Calculated properties

Task: estimate the RPBE//r2SCAN+rVV10 result for the removal of one surface atom as SiH4(g) on rearranged form of bare C54-TiSi2(001), after adsorbing 7.7 H per nm² (1.57 nm² cell) (remark: not checked against measurements; a rebuilt layer, which a real surface needn't reach; an upper bound).
Answer: removal energy (at the easiest site found, with any ligands taken from the surface) 0.88 eV

Task: estimate the HSE06//r2SCAN+rVV10 result for the removal of one surface atom as SiBr2(g) on silicon (100)-(2×1) with a single hydrogen on each dimer atom, after 3.4 H per nm² are replaced by bromine (1.18 nm² cell) (remark: not checked against measurements; an upper bound).
Answer: removal energy (at the easiest site found, with any ligands taken from the surface) 5.70 eV

Q: What does r2SCAN+rVV10 give for the removal of one surface atom as SnF4(g) on hydroxylated rutile SnO2(110), with 4.7 terminal OH and 4.7 bridging OH per nm², after replacing 4.7 OH per nm² by F (1.29 nm² cell) (remark: not checked against measurements; an upper bound; sensitive to the slab's thickness)?
A: The removal energy (at the easiest site found, with any ligands taken from the surface) is 8.97 eV.

Task: estimate the r2SCAN+rVV10 result for the removal of one surface atom as Si(g) on 4H-SiC(0001), with one H on each top Si atom, after adsorbing 2.0 O per nm² (0.98 nm² cell) (remark: not checked against measurements; a rebuilt layer, which a real surface needn't reach; an upper bound; on the hexagonally stacked one of this polytype's two terraces).
Answer: removal energy (at the easiest site found, with any ligands taken from the surface) 11.68 eV

Task: estimate the r2SCAN+rVV10 result for the removal of one surface atom as NH3(g) on initially bare AlN(10-10), after adsorbing 4.3 HCl per nm² (0.93 nm² cell) (remark: not checked against measurements; an upper bound).
Answer: removal energy (at the easiest site found, with any ligands taken from the surface) 6.43 eV

Q: What does r2SCAN+rVV10 give for the removal of one surface atom as WF4(g) on F-covered W(110) at a coverage of 10.6 F atoms/nm², starting from the clean surface (0.85 nm² cell) (remark: not checked against measurements; an upper bound)?
A: The removal energy (at the easiest site found, with any ligands taken from the surface) is 7.51 eV.

Task: estimate the r2SCAN+rVV10 result for the removal of one surface atom as NF3(g) on bare TiN(100) following fluorine adsorption, 11.2 × 10¹⁴ cm⁻² F added (0.71 nm² cell) (remark: not checked against measurements; an upper bound; the slab may be too thin).
Answer: removal energy (at the easiest site found, with any ligands taken from the surface) 13.39 eV

Task: estimate the RPBE//r2SCAN+rVV10 result for the removal of one surface atom as Al(g) on S-covered Al(111) at a coverage of 14.5 S atoms/nm², starting from the clean surface (0.83 nm² cell) (remark: not checked against measurements; a rebuilt layer, which a real surface needn't reach; an upper bound).
Answer: removal energy (at the easiest site found, with any ligands taken from the surface) 3.29 eV

Q: What does RPBE//r2SCAN+rVV10 give for the removal of one surface atom as ZnF2(g) on rearranged OH-bearing amorphous InGaZnO4 surface at an adsorbed HF coverage of 3.4 nm⁻² (1.16 nm² cell) (remark: not checked against measurements; a rebuilt layer, which a real surface needn't reach; an upper bound; one patch of a glass that a learned potential made)?
A: The removal energy (at the easiest site found, with any ligands taken from the surface) is 1.89 eV.

Q: What does r2SCAN+rVV10 give for the removal of one surface atom as RuO4(g) on O-covered Ru(0001) at a coverage of 5.3 O atoms/nm², starting from the clean surface (0.76 nm² cell) (remark: not checked against measurements; an upper bound)?
A: The removal energy (at the easiest site found, with any ligands taken from the surface) is 11.30 eV.

Task: estimate the r2SCAN+rVV10 result for the removal of one surface atom as SiBr(g) on Si0.5Ge0.5(100)-(2×1), with one H on each dimer atom, after replacing 1.6 H per nm² by Br (1.23 nm² cell) (remark: not checked against measurements; an upper bound; one random arrangement of the alloy).
Answer: removal energy (at the easiest site found, with any ligands taken from the surface) 6.12 eV

Task: estimate the HSE06//r2SCAN+rVV10 result for the removal of one surface atom as GeH2(g) on originally adsorbate-free Ge(100) with buckled dimer rows in p(2×2) order, with 4.7 H nm⁻² added by adsorption (1.28 nm² cell) (remark: not checked against measurements; an upper bound).
Answer: removal energy (at the easiest site found, with any ligands taken from the surface) 4.74 eV

Q: What does RPBE//r2SCAN+rVV10 give for the removal of one surface atom as MoCl5(g) on Cl-covered Mo(110) at a coverage of 10.7 Cl atoms/nm², starting from the clean surface (0.84 nm² cell) (remark: not checked against measurements; an upper bound)?
A: The removal energy (at the easiest site found, with any ligands taken from the surface) is 3.73 eV.

Q: What does RPBE//r2SCAN+rVV10 give for the removal of one surface atom as CuH(g) on H-covered Cu(100) at a coverage of 1.0 H atoms/nm², starting from the clean surface (1.01 nm² cell) (remark: not checked against measurements; an upper bound)?
A: The removal energy (at the easiest site found, with any ligands taken from the surface) is 2.92 eV.

Q: What does rev-vdW-DF2//r2SCAN+rVV10 give for the removal of one surface atom as CoF3(g) on initially bare CoSi2(111), ending in a Si-Co-Si trilayer, after adsorbing 16.4 F per nm² (1.10 nm² cell) (remark: not checked against measurements; a rebuilt layer, which a real surface needn't reach; an upper bound; r2SCAN+rVV10's magnetism here may be an artefact)?
A: The removal energy (at the easiest site found, with any ligands taken from the surface) is 6.58 eV.

Q: What does r2SCAN+rVV10 give for the removal of one surface atom as H2O(g) on rearranged OH-bearing amorphous Ta2O5 surface at an adsorbed HF coverage of 1.6 nm⁻² (1.27 nm² cell) (remark: not checked against measurements; an upper bound; one patch of a glass that a learned potential made)?
A: The removal energy (at the easiest site found, with any ligands taken from the surface) is 1.04 eV.